amorphous InGaZnO4, In atom (bonded to 5 O; to 6 O without the defect; 2.54 Å from the defect) at an O vacancy holding one H (charge +1; as H on metal; the missing O was bonded to 3 In and 1 Zn; nearest metals Zn at 1.8 Å, In at 2.2 Å, In at 2.3 Å, In at 2.5 Å and Zn at 3.0 Å) by HSE06 on r²SCAN geometries (remark: such values missed their lab check, which had only other elements; a learned potential made the glass) => C_Q(¹¹⁵In) 200 MHz